Computed values

InAuO2 [R-3m, #166] by r²SCAN+rVV10 -> calculated band gap 0.24 eV
GaHg [P213] by LDA -> calculated band gap 0.00 eV